crystal & space group & functional & states at the Fermi level [per eV per atom] \\
\hline
IrPt2Ge4 & C2/m & r²SCAN & 0.23 \\
κ-Mo4Hf9Ge & - & r²SCAN & 0.57 \\
rhombohedral Y8GeBi3Te4 & R-3m, #166 & r²SCAN+rVV10 & 0.37 \\
Ti2Zn & Cmcm & r²SCAN & 0.77 \\
Ni5Al2 & Cccm & r²SCAN & 0.50 \\
tetragonal ZnAgMg6 & I4/mmm, #139 & r²SCAN & 0.30 \\
cubic ZnRhCoTi & F-43m, #216 & r²SCAN & 0.22 \\
rhombohedral GaIn4Mg2Ba & R-3m, #166 & r²SCAN & 0.44 \\
Sr2AuIn2 & Amm2 & r²SCAN & 0.45 \\
trigonal Zn6NiSr2 & P-3m1, #164 & r²SCAN & 0.44 \\
Heusler InAu2Tm & - & r²SCAN & 0.39 \\
trigonal PtPd9La3B2 & P-3m1, #164 & r²SCAN & 0.31 \\
ScNi2Zn10 & Cmcm & r²SCAN & 0.40 \\
tetragonal FeMoNb6 & I4/mmm, #139 & r²SCAN & 0.75 \\
tetragonal SnAuSr2 & P4/mmm, #123 & r²SCAN & 0.42 \\
monoclinic Sn4Ba3Ge2 & C2/m, #12 & r²SCAN & 0.030 \\
orthorhombic IrRh2Ni & Pmmm, #47 & r²SCAN & 1.09 \\
CaAgGe & Pnma & r²SCAN & 0.29 \\
tetragonal Al8Mn4Gd & I4/mmm, #139 & r²SCAN & 0.45 \\
monoclinic Al11GaMg17 & Cm, #8 & r²SCAN & 0.32 \\
tetragonal Rh2DyGe2 & I4/mmm, #139 & r²SCAN & 0.48 \\
tetragonal ZnMgLa6 & I4/mmm, #139 & r²SCAN & 0.75 \\
tetragonal AlMn2Ti3 & P4/mmm, #123 & r²SCAN & 0.43 \\
cubic Ag2Li3Ge3 & Pn-3m, #224 & r²SCAN & 0.18 \\
monoclinic Zn2Cu6Pd & C2/m, #12 & r²SCAN & 0.28 \\
tetragonal GaZnCa6 & I4/mmm, #139 & r²SCAN & 0.66 \\
triclinic US4I & P-1, #2 & r²SCAN+rVV10 & 0.19 \\
TiNi & P31m & r²SCAN & 0.72 \\
tetragonal Sc11Si10 & I4/mmm, #139 & r²SCAN & 0.60 \\
tetragonal Zn8Cu4Sc & I4/mmm, #139 & r²SCAN & 0.40 \\
triclinic Rh3BSb & P-1, #2 & r²SCAN & 0.32 \\
Co2AuTa4Se12 & C2/m & r²SCAN+rVV10 & 0.22 \\